Computed values

[RPBE] interstitial B at the Si-terminated CoSi₂(111) ∥ N-terminated WC-prototype TaN(0001) coincidence interface, A = 0.86 nm² per solute, coincidence lattice of 7:12 surface meshes, azimuthal rotation 10.9°, TaN strained by -2.2% and -2.2% (remark: not checked against measurements; an idealized interface, with no sites tried inside the TaN; it's nearly two separate defects in one place; a lower structure may exist; the clean interface may be only metastable): segregation energy from its most stable form, which pushes one Co off its site into an interstice, in bulk CoSi2 (negative if bound) (most stable site) = -1.57 eV
[DFT-r2SCAN] interstitial F at the Σ9 (221)[1-10] symmetric tilt grain boundary in fluorite CoSi2, 1 solute atom per 1.27 nm² (remark: not checked against measurements; the two sides sheared, so it depends on the coverage): segregation energy from its most stable form, which pushes one Co off its site into an interstice, in bulk CoSi2 (negative if bound) (most stable site) = -0.38 eV